Ir2TiGe (Fm-3m) by PET-OMat-S (machine-learned potential) => minimum optical phonon frequency ω_min at the Γ point (imaginary modes negative) -83.73 cm-1
Cu3Ti4Nb2 (P-3m1) by SevenNet-l3i5 (machine-learned potential) => minimum optical phonon frequency ω_min at the Γ point (imaginary modes negative) 47.88 cm-1